Calculated properties

Q: What does vdW-DF give for SiIn in P6$_{3}$mc?
A: The mean density of states in a window of roughly ±0.2 eV centred on E$_{F}$ is 0.641 states/eV per atom and the ⟨v$_{F}$⟩ is 5.874 10⁵ m/s.

Q: What does DFT (LDA) give for PtIrGe$_{2}$ in Pmn2$_{1}$ (at 9 GPa)?
A: The mean density of states in a window of roughly ±0.2 eV centred on E$_{F}$ is 0.147 states/eV per atom.

Task: estimate the WC result for V$_{2}$LaKO$_{6}$ in P4/mmm.
Answer: mean density of states in a window of roughly ±0.2 eV centred on E$_{F}$ 0.312 states/eV per atom and largest local spin magnetic moment μ$_{spin}$ 0.799 Bohr magnetons

Task: estimate the SCAN result for Al2TeS in R-3m.
Answer: mean density of states in a window of roughly ±0.2 eV centred on E$_{F}$ 0.448 states/eV per atom and ⟨v$_{F}$⟩ 7.496 10⁵ m/s

Q: What does DFT-PBEsol give for AlIn3SbN3 in R3m?
A: The mean density of states in a window of roughly ±0.2 eV centred on E$_{F}$ is 0.305 states/eV per atom.

Task: estimate the vdW-DF-C09 result for NbHfLaKO$_{6}$ in F$\bar{4}$3m.
Answer: mean density of states in a window of roughly ±0.2 eV centred on E$_{F}$ 0.257 states/eV per atom

Q: What does DFT (LDA) give for ReWS$_{2}$Te$_{2}$ in P$\bar{6}$m2?
A: The mean density of states in a window of roughly ±0.2 eV centred on E$_{F}$ is 0.372 states/eV per atom.

Task: estimate the DFT-r2SCAN result for NbTiSr$_{2}$O$_{6}$ in P4/mmm (+1.6% biaxial strain in the (100) plane).
Answer: mean density of states in a window of roughly ±0.2 eV centred on E$_{F}$ 0.212 states/eV per atom

Q: What does DFT-r2SCAN give for Zn$_{2}$Th in P6/mmm (on the lattice of ThNi2)?
A: The mean density of states in a window of roughly ±0.2 eV centred on E$_{F}$ is 0.987 states/eV per atom.

Task: estimate the DFT (LDA) result for oP10-iron tetraboride (at 10 GPa).
Answer: mean density of states in a window of roughly ±0.2 eV centred on E$_{F}$ 0.323 states/eV per atom

Task: estimate the PW91 result for PtHfSi$_{2}$ in Pmn2$_{1}$ (-3.6% biaxial strain in the (001) plane).
Answer: mean density of states in a window of roughly ±0.2 eV centred on E$_{F}$ 0.333 states/eV per atom

Q: What does DFT-PBE give for Nb$_{2}$CSn MAX phase?
A: The mean density of states in a window of roughly ±0.2 eV centred on E$_{F}$ is 0.437 states/eV per atom.

Task: estimate the DFT-PBEsol result for TaZrN in P4/nmm (on the lattice of TaMoN).
Answer: mean density of states in a window of roughly ±0.2 eV centred on E$_{F}$ 0.632 states/eV per atom

Q: What does DFT-PBE give for TaBiSr$_{2}$O$_{6}$ in P4/mmm?
A: The mean density of states in a window of roughly ±0.2 eV centred on E$_{F}$ is 0.094 states/eV per atom.

Task: estimate the DFT-r2SCAN result for GaBPSb in R3m.
Answer: mean density of states in a window of roughly ±0.2 eV centred on E$_{F}$ 0.330 states/eV per atom and ⟨v$_{F}$⟩ 9.384 10⁵ m/s

Task: estimate the DFT-PBEsol result for Ni4GeSi3 in R3 (+1% biaxial strain in the (0001) plane, other dimensions held).
Answer: mean density of states in a window of roughly ±0.2 eV centred on E$_{F}$ 0.366 states/eV per atom

Q: What does PW91 give for ordered Hf$_{0.5}$Ti$_{0.5}$MoSi$_{2}$ in Pmm2?
A: The mean density of states in a window of roughly ±0.2 eV centred on E$_{F}$ is 0.549 states/eV per atom.

Q: What does rSCAN give for rock-salt LaS in Fm-3m (at 1 GPa)?
A: The mean density of states in a window of roughly ±0.2 eV centred on E$_{F}$ is 0.539 states/eV per atom and the ⟨v$_{F}$⟩ is 7.421 10⁵ m/s.

Task: estimate the DFT-PBEsol result for cubic perovskite lanthanum cobaltate (at 7.5 GPa).
Answer: mean density of states in a window of roughly ±0.2 eV centred on E$_{F}$ 0.805 states/eV per atom and degree of spin polarisation around E$_{F}$ -79.84 %

Q: What does PBEsol+SOC give for CsCl-type RuTi (at 2 GPa)?
A: The mean density of states in a window of roughly ±0.2 eV centred on E$_{F}$ is 0.260 states/eV per atom and the ⟨v$_{F}$⟩ is 6.945 10⁵ m/s.

Task: estimate the DFT (LDA) result for Nb2W3 in I4/mmm.
Answer: mean density of states in a window of roughly ±0.2 eV centred on E$_{F}$ 0.524 states/eV per atom

Q: What does r²SCAN+D3(BJ) give for AlAgOSe in Pmm2 (at 1.5 GPa) (remark: doubtful)?
A: The mean density of states in a window of roughly ±0.2 eV centred on E$_{F}$ is 0.275 states/eV per atom.

Task: estimate the DFT-PBE result for PtIrGeSi in Pm (+3% biaxial strain in the (001) plane).
Answer: mean density of states in a window of roughly ±0.2 eV centred on E$_{F}$ 0.191 states/eV per atom, E$_{strain}$ 23.70 meV per atom and mean in-plane stress (negative in compression) 7.685 GPa

Task: estimate the rVV10 result for InB3P4 in R3m.
Answer: mean density of states in a window of roughly ±0.2 eV centred on E$_{F}$ 0.199 states/eV per atom